crystal & space group & theory & electron mean free path λ at 300 K (r2SCAN) [nm] \\
\hline
NTi$_3$Zn & No. 63 & phonons alone in r2SCAN, at 300 K & 3.4 \\
Sc3As2Se & Immm & phonons alone in r2SCAN, at 300 K & 11.6 \\
Nb2Te2Se & P21/m & phonons alone in r2SCAN, at 300 K & 1.5 \\
Zr4NbC5 & C2/m & phonons alone in r2SCAN, at 300 K & 8.6 \\
Pr2Pt3Si5 & Ibam & phonons alone in r2SCAN, at 300 K & 9.1 \\
N$_4$Y$_3$Zr$_2$ & No. 12 & phonons alone in r2SCAN, at 300 K & 5.6 \\
C$_4$InTa$_8$ & No. 12 & phonons alone in r2SCAN, at 300 K & 3.7 \\
GeNTi$_2$ & No. 194 & phonons alone in r2SCAN, at 300 K & 5.7 \\
ordered Hf$_{0.2}$Zr$_{0.8}$C & No. 166 & phonons alone in r2SCAN, at 300 K & 20.8 \\
Ga$_4$Mg$_2$Sm & No. 71 & phonons alone in r2SCAN, at 300 K & 7.9 \\
TlBa5I4 & I4/m & phonons alone in r2SCAN, at 300 K & 7.1 \\
LaZn$_2$ & No. 74 & phonons alone in r2SCAN, at 300 K & 1.9 \\
Zr6ZnBi2 & P-62m & phonons alone in r2SCAN, at 300 K & 6.8 \\
MgNi$_3$Si$_2$ & No. 44 & phonons alone in r2SCAN, at 300 K & 9.9 \\
BSi$_2$Ti$_6$ & No. 189 & phonons alone in r2SCAN, at 300 K & 6.6 \\
AlLiPd$_6$ & No. 225 & phonons alone in r2SCAN, at 300 K & 5.5 \\
Y5Ge4 & Cmce & phonons alone in r2SCAN, at 300 K & 4.3 \\
Dy6IrSe5 & C2/m & phonons alone in r2SCAN, at 300 K & 2.8 \\
TmZnGe & P63/mmc & phonons alone in r2SCAN, at 300 K & 15.4 \\
NaAuIn2 & Cmcm & phonons alone in r2SCAN, at 300 K & 10.6 \\
ZrCuSn & Pnma & phonons alone in r2SCAN, at 300 K & 7.1 \\
ScNiSi & Pnma & phonons alone in r2SCAN, at 300 K & 5.3 \\
Sc6Ru5Ag & P-3m1 & phonons alone in r2SCAN, at 300 K & 14.2 \\
HfTi4N4 & I4/m & phonons alone in r2SCAN, at 300 K & 3.3 \\
monoclinic C$_5$Nb$_6$ & - & phonons alone in r2SCAN, at 300 K & 5.5 \\
Cu$_4$Ho$_3$Sn$_4$ & No. 12 & phonons alone in r2SCAN, at 300 K & 15.6 \\
Tb2IrZn & P21/m & phonons alone in r2SCAN, at 300 K & 3.8 \\
V2B3 & Cmcm & phonons alone in r2SCAN, at 300 K & 8.6 \\
cubic Laves phase LaNi$_2$ & - & phonons alone in r2SCAN, at 300 K & 5.2 \\
Mo$_5$Ta$_7$ & No. 123 & phonons alone in r2SCAN, at 300 K & 7.7 \\
BNdPt$_3$ & No. 99 & phonons alone in r2SCAN, at 300 K & 36.8 \\
NiTi$_2$Zr & No. 63 & phonons alone in r2SCAN, at 300 K & 4.3 \\